r²SCAN gives the (011) surface of BaY$_{2}$NiO$_{5}$ in Immm a surface energy γ of 1.1 J m⁻².

r2SCAN+U predicts that the (001) surface of Ca2CrNbO6 in P21/c has a surface energy γ of 1.4 J m⁻².

r²SCAN predicts that the (113) surface of LaIr$_{2}$Ge$_{2}$ in P4/nmm has a surface energy γ of 1.5 J m⁻².

r²SCAN predicts that the (114) surface of Fe$_{5}$Co$_{6}$Al in I4/mmm has a surface energy γ of 2.8 J m⁻².

r²SCAN predicts that the (211) surface of A15 Nb$_{3}$Sn in Pm-3n has a surface energy γ of 2.0 J m⁻².

r²SCAN predicts that the (011) surface of Ti$_{3}$SiN in Cmcm has a surface energy γ of 2.4 J m⁻².

r²SCAN gives the (11-1) surface of BaAl$_{4}$O$_{7}$ in C2/c a surface energy γ of 1.3 J m⁻².

r2SCAN+rVV10 gives the (110) surface of Ag$_{2}$HgSiTe$_{3}$Se in Cm a surface energy γ of 0.4 J m⁻².

r²SCAN gives the (111) surface of TlBH4 in P42/nmc a surface energy γ of 0.1 J m⁻².

r2SCAN+rVV10 predicts that the (110) surface of Cu$_{2}$InGaTe$_{4}$ in I-4 has a surface energy γ of 0.5 J m⁻².

r²SCAN predicts that the (10-13) surface of YScB4 in P6/mmm has a surface energy γ of 2.4 J m⁻².

r²SCAN predicts that the (011) surface of Sc$_{3}$Cu$_{4}$Ge$_{4}$ in Immm has a surface energy γ of 1.4 J m⁻².

r²SCAN predicts that the (201) surface of AcRh2Sn2 in P4/nmm has a surface energy γ of 1.1 J m⁻².

r2SCAN+rVV10 gives the (010) surface of Cd$_{3}$Te$_{2}$S in Cmc2$_{1}$ a surface energy γ of 0.4 J m⁻².

r2SCAN+rVV10 gives the (010) surface of MgZnS2 in Pna21 a surface energy γ of 0.7 J m⁻².

r²SCAN predicts that the (310) surface of Mo3Pd2N in P4132 has a surface energy γ of 2.6 J m⁻².

GGA-PBEsol gives the (110) surface of ZrTiC in Imma a surface energy γ of 2.0 J m⁻².

r²SCAN predicts that the (21-30) surface of LaNi$_{4}$Cu in P-6m2 has a surface energy γ of 1.8 J m⁻².

r2SCAN+U gives the (01-12) surface of SrNi$_{4}$O$_{8}$ in R-3m a surface energy γ of 0.8 J m⁻².

DFT-LDA predicts that the (101) surface of Cr$_{2}$B$_{3}$ in Cmcm (nonmagnetic calculation) has a surface energy γ of 2.7 J m⁻².

r²SCAN predicts that the (001) surface of PrPt8P2 in C2/m has a surface energy γ of 1.2 J m⁻².

r²SCAN predicts that the (100) surface of Ag$_{2}$CdSnSe$_{2}$S$_{2}$ in C2 has a surface energy γ of 0.4 J m⁻².

r²SCAN predicts that the (312) surface of Zr$_{2}$Si in I4/mcm has a surface energy γ of 2.1 J m⁻².

r2SCAN+rVV10 predicts that the (001) surface of Cs2Hf3Se6 in C2/m has a surface energy γ of 0.3 J m⁻².